DFT results

IGZO (P2/m), Ag$_\text{Ga}$ center, Ga and Zn ordered in rows, charge +1, spin 1/2, about Cs symmetry, nucleus: In with 6 O at 2.13 to 2.23 Å, 4.86 Å from the atom with the most spin, mean of 2 alike | PBEsol on HSE06 geometries (remark: the isotropic part lacks core polarization) | A$_{iso}$(¹¹⁵In): -5.77 MHz | axial component of the ¹¹⁵In hyperfine tensor, (A∥ − a$_{iso}$)/2: 0.30 MHz
cubic indium oxide, Cr$_\text{In}$ center, charge 0, spin 3/2, on the In site with 6 O at a mean 2.18 Å, about S6 symmetry, nucleus: In with 6 O at 2.13 to 2.23 Å, 3.31 Å from the atom with the most spin, mean of 6 alike | r2SCAN on HSE06 geometries (remark: the isotropic part lacks core polarization) | A$_{iso}$(¹¹⁵In): 51.5 MHz | axial component of the ¹¹⁵In hyperfine tensor, (A∥ − a$_{iso}$)/2: 1.08 MHz